Simulation summary

| compound | space group | case | functional | remark | result |
|---|---|---|---|---|---|
| VTaC₂ | R3̄m | (101̄0) face, 5.3 Å film | r²SCAN | - | density of electronic states g(E) within roughly 0.2 eV on either side of the Fermi level 0.369 states/eV per atom |
| RuCuAl4 | P4/mmm | - | GGA-PBEsol | - | density of electronic states g(E) within roughly 0.2 eV on either side of the Fermi level 0.482 states/eV per atom |
| PdNiGeSi | Pmn2₁ | (100) face, 3.4 Å film | GGA-PBEsol | - | density of electronic states g(E) within roughly 0.2 eV on either side of the Fermi level 0.483 states/eV per atom |
| TiGeSi | C2/c | (001) face, 6.5 Å film | GGA-PBE | - | density of electronic states g(E) within roughly 0.2 eV on either side of the Fermi level 0.964 states/eV per atom |
| ZrCuSn2 | P4/nmm | - | GGA-PBEsol | - | density of electronic states g(E) within roughly 0.2 eV on either side of the Fermi level 0.486 states/eV per atom; G_VRH 49.72 GPa; Hill Young's modulus EH 128.8 GPa; single-crystal elastic constant C11 165.2 GPa; single-crystal elastic constant C12 80.55 GPa; single-crystal elastic constant C13 77.25 GPa |
| CuSc | Cmcm | (010) face, 14.8 Å film | GGA-PBEsol | - | density of electronic states g(E) within roughly 0.2 eV on either side of the Fermi level 0.901 states/eV per atom |
| ordered W₀.₅Mo₀.₅Te₂ | Pm | nanosheet, 1 layer | LDA | - | density of electronic states g(E) within roughly 0.2 eV on either side of the Fermi level 0.193 states/eV per atom |
| ordered Hf₀.₅Zr₀.₅ | R3̄m | - | PW91 | - | density of electronic states g(E) within roughly 0.2 eV on either side of the Fermi level 1.438 states/eV per atom; average Fermi velocity 4.742 10⁵ m/s |
| HfTiC2 | Pmmn | (010) surface, 9.1 Å film | GGA-PBE | - | density of electronic states g(E) within roughly 0.2 eV on either side of the Fermi level 0.157 states/eV per atom |
| MgCd3 | - | (0001) film, about 10 Å thick, with Na for the outermost Mg | GGA-PBEsol | doubtful | density of electronic states g(E) within roughly 0.2 eV on either side of the Fermi level 0.372 states/eV per atom |
| HfPtGe₂ | Pmn2₁ | (100) face, 7.6 Å film | r²SCAN | - | density of electronic states g(E) within roughly 0.2 eV on either side of the Fermi level 0.486 states/eV per atom |
| W3Mo2 | Fmmm | (010) surface, 4.5 Å film | PW91 | - | density of electronic states g(E) within roughly 0.2 eV on either side of the Fermi level 1.065 states/eV per atom |
| HfZr₂N₃ | I4/mmm | (110) face, 9.2 Å film | GGA-PBE | - | density of electronic states g(E) within roughly 0.2 eV on either side of the Fermi level 0.402 states/eV per atom |
| body-centered cubic Mo | - | - | LDA (VWN) | - | density of electronic states g(E) within roughly 0.2 eV on either side of the Fermi level 0.629 states/eV per atom; average Fermi velocity 7.909 10⁵ m/s |
| ordered BaSi₁.₅Ge₀.₅ | Imm2 | (010) face, 9.4 Å film | GGA-PBEsol | - | density of electronic states g(E) within roughly 0.2 eV on either side of the Fermi level 0.399 states/eV per atom |
| HfNbN₂ | Pmmn | (001) face, 15.8 Å film | optB88-vdW | - | density of electronic states g(E) within roughly 0.2 eV on either side of the Fermi level 0.346 states/eV per atom |